Compound  Symmetry  System  Functional  Remark  Result
ordered NbTe1.75S0.25  P3m1, #156  -  DFT-LDA  doubtful: it includes the strain energy of another functional's geometry  ΔH_mix relative to NbTe2 (P-3m1) and NbS2 (P-3m1) -2.056 meV atom⁻¹
TaTi2Si6  C222, #21  Hf_Ta, 1/4 substitution  SevenNet-l3i5 (machine-learned potential)  -  ΔE_sub -0.15 eV
Li2PtAl  F-43m  neutral Li-on-Pt antisite, 64-atom cell, from the pure elements  GGA-PBEsol  doubtful  E_form 2.43 eV
Pt5W  R32, #155  -  r²SCAN  -  density of states within about 0.2 eV of the Fermi energy 0.830 states/eV per atom; G_H 87.82 GPa; VRH Young's modulus 239.8 GPa; single-crystal elastic constant C11 435.3 GPa; single-crystal elastic constant C12 236.4 GPa; single-crystal elastic constant C13 219.9 GPa
AuTe2Br  P1, #1  -  rVV10  -  G_H 8.72 GPa; VRH Young's modulus 24.14 GPa; Poisson's ratio (Voigt–Reuss–Hill average) 0.384
AlFe3Ge  -  (10-11) slab, thickness t ≈ 8 Å (ordered-cell indices)  r²SCAN  -  calculated band-gap energy 0.00 eV
Sn2SrBa2Sb4 (010) surface  C2/m, #12  8.0 Å thin film  r²SCAN  -  E_surf 0.45 J/m^2
Zr3SnN  Cmcm  (100) surface, 6.9 Å film  DFT-LDA  doubtful: it includes the strain energy of another functional's geometry  E_surf 2.17 J/m^2
Co3Ni5  Pmm2  neutral Co-on-Ni antisite (site 4 of 5), 32-atom cell  DFT-LDA  -  density of states within about 0.4 eV of the Fermi energy 1.265 states/eV per atom; spin polarization near E_F -61.56 %; net μ_spin per cell 32.96 μ_B; largest single-site spin moment (m_max) 1.636 μ_B
GaRbF3  P-1, #2  -  HSEsol  -  calculated band-gap energy 6.21 eV
AgSbSe3 (100) surface  C2/m, #12  20.4 Å thin film  MS1  -  electron work function 5.23 eV
La2SbO2 (101) surface  I4/mmm, #139  11.5 Å thin film  r2SCAN+SOC  doubtful: it includes the strain energy of another functional's geometry  E_surf 0.74 J/m^2
Ni2Co3Rh (11-20) surface  P3m1, #156  6.3 Å thin film  GGA-PBEsol  -  electron work function 4.57 eV
NiAs-type TiSe  -  S_Se, 1/18 substitution  PET-OMAD-S (machine-learned potential)  -  ΔE_sub -0.73 eV
ordered Ga0.5Al1.5NP (11-20) surface  P3m1, #156  3.5 Å thin film  HISS  -  calculated min. direct gap 3.994 eV
RuCo2Ni  P-6m2  (11-20) surface, 7.7 Å film  r²SCAN  -  density of states within about 0.2 eV of the Fermi energy 0.973 states/eV per atom; spin polarization near E_F -35.72 %; largest single-site spin moment (m_max) 2.149 μ_B
GaBPSb  Cm  Ge substituting for P (next to 1 B), 1 in 6  GGA-PBEsol  -  ΔE_sub 1.02 eV
NiFeY10Te8  P4/m, #83  -  HSE  doubtful: the cell and its end members may not have kept one structure  ΔH_mix relative to Y5NiTe4 (I4/m) and Y5FeTe4 (I4/m) 2.523 meV atom⁻¹
ordered Ta0.5Nb0.5C  I41/amd, #141  -  r2SCAN+SOC  doubtful: it includes the strain energy of another functional's geometry  ΔE_f -0.71 eV per atom
Fe8N  I4/mmm  (101) surface, 4.1 Å film  HSE  doubtful: it includes the strain energy of another functional's geometry  E_surf 2.21 J/m^2
Co3Hf2Si4 (001) surface  P21/c, #14  7.2 Å thin film  HSE  doubtful: it includes the strain energy of another functional's geometry  E_surf 2.48 J/m^2
TiMnGaC  P-6m2  neutral Mn vacancy, 32-atom cell, from the pure elements  HSE  doubtful: it includes the strain energy of another functional's geometry  E_form 2.20 eV
GaAlSe3  Cc, #9  -  HSE  -  ΔH_mix relative to Ga2Se3 (I41md) and Al2Se3 (I41md) 1.755 meV atom⁻¹
In2YBa  P4/mmm, #123  Ca_Ba, 1/8 substitution  r2SCAN+SOC  -  ΔE_sub 0.33 eV